DFT results

Formula & Case & Method & Remark & ¹⁷O C_Q [MHz] & EFG tensor asymmetry \\
\hline
a-InGaZnO$_{4}$ (cooling rate 270 K/ps) & O atom (bonded to 1 In, 1 Ga and 2 Zn at 1.90 to 2.27 Å), quenched sample no. 4, free of defects & r²SCAN & such values missed their lab check; a learned potential made the glass & -4.68 & 0.40 \\